Computed values

* TiGeO4 (Cmmm, no. 65), neutral Ge antisite on the Ti site, 24-atom cell: PBEsol average nearest-neighbor outward relaxation at the defect site -0.032 Å, largest displacement magnitude among host-lattice atoms 0.043 Å